Calculated properties

| formula | space group | case | theory | me* [mₑ] |
|---|---|---|---|---|
| YGaN2 | P-4m2, tetragonal | -3% biaxial strain in the (001) plane, other dimensions held | PBE | 0.24 |